| formula | space group | case | theory | theoretical band-gap energy [eV] | measured |
|---|---|---|---|---|---|
| monoclinic In2Ag2AuPd2 | No. 12 | - | WC | 0.00 | - |
| monoclinic Ni5Ge (100) surface | No. 12 | 3.7-Å-thick slab | DFT-HSE06 | 0.00 | - |
| monoclinic Sn2CaBr6 | No. 12 | free-standing 2D crystal, 1 ML | DFT (LDA) | 2.57 | - |
| monoclinic InAgKCl6 (100) surface | No. 5 | 3.5-Å-thick slab | DFT-HSE06 | 0.00 | - |
| tetragonal GaNaO2 (110) surface | No. 122 | 3.7-Å-thick slab | DFT-r2SCAN | 3.69 | - |
| monoclinic FeMn2 (001) surface | No. 15 | 3.9-Å-thick slab | DFT-PBEsol | 0.00 | - |
| monoclinic ZnBeGe2As4 | No. 5 | - | DFT (LDA) | 0.55 | - |
| HfTiInN | P-3m1 | (11-20) surface, 7.9 Å film | r²SCAN+SOC | 0.00 | - |
| KRhSeS | C2/m | - | PBEsol+DMFT | 1.26 | - |
| NiB | Cmcm | (001) surface, 5.9 Å film | DFT-PBEsol | 0.00 | bulk NiB (Cmcm): band gap 0 eV (metallic, no gap) |
| tetragonal LaCaBa (100) surface | No. 129 | 9.8-Å-thick slab | DFT (LDA) | 0.00 | - |
| monoclinic ordered W0.4Mo0.6S0.4Se1.6 | No. 8 | free-standing 2D crystal, layer count 2 | HSE12s | 1.61 | - |